Calculations on NiSe2 [P-3m1, no. 164] with r2SCAN (remark: doubtful: it includes the strain energy of another functional's geometry) yield an energy relative to the pyrite structure of -68.61 meV/atom.